Computed values

DFT (r2SCAN) predicts that rhombohedral Zr2CoNiGeSb (R3m, #160) has a crystallographic density D_x of 7.71 g/cm3, a formation energy ΔE_cp relative to the most competing phases of 7 meV per atom and an atomization energy per atom of 5.33 eV/atom.
DFT (r2SCAN) gives ThRuH2 (P-6m2) a crystallographic density D_x of 10.17 g/cm3, an atomization energy per atom of 4.35 eV/atom and a Fermi-level density of states of 0.317 per eV per atom.
r2SCAN+rVV10 predicts that trigonal NaY6Bi2MgTe6 (P3m1, #156) has a crystallographic density D_x of 5.99 g/cm3, an atomization energy per atom of 4.46 eV/atom and a Fermi-level density of states of 0.33 per eV per atom.
r2SCAN+D4 predicts that PtP2 (R-3m) has a crystallographic density D_x of 8.28 g/cm3, a formation energy ΔE_cp relative to the most competing phases of 282 meV per atom and a Fermi-level density of states of 0.10 per eV per atom. As measured, PtP2 (pyrite, Pa-3) has a density of 9.25 g/cm³.
DFT (r2SCAN) gives brannerite-type MgV2O6 a crystallographic density D_x of 3.65 g/cm3, a formation energy ΔE_cp relative to the most competing phases of 13 meV per atom and an atomization energy per atom of 5.78 eV/atom.
rev-vdW-DF2 predicts that trigonal ScInSb2B3N3Te6 (P3, #143) has a crystallographic density D_x of 5.27 g/cm3 and a formation energy ΔE_cp relative to the most competing phases of 31 meV per atom.
r2SCAN+rVV10 predicts that monoclinic KTlIn2TeSe3 (P2_1, #4) has a crystallographic density D_x of 5.95 g/cm3, a formation energy ΔE_cp relative to the most competing phases of 11 meV per atom and an atomization energy per atom of 3.23 eV/atom.
DFT (r2SCAN) predicts that cubic intermetallic LiTiPtIn (F-43m, #216) has a crystallographic density D_x of 9.56 g/cm3, a formation energy ΔE_cp relative to the most competing phases of -63 meV per atom and an atomization energy per atom of 4.34 eV/atom.